tetragonal Cu1 Ga1 Sn1 (space group No. 129); WC; N(E) within ~0.2 eV of E$_F$: 0.372 states/eV per atom
tetragonal Mo1 Ni1 Pt2 (space group No. 123); OFR2; N(E) within ~0.2 eV of E$_F$: 1.051 states/eV per atom; average electron speed at the Fermi level: 3.998 10⁵ m/s
Ta2W2Mo (space group I4mm); DFT (LDA); N(E) within ~0.2 eV of E$_F$: 0.489 states/eV per atom
SnCSi (space group P3m1); DFT-r2SCAN; N(E) within ~0.2 eV of E$_F$: 0.314 states/eV per atom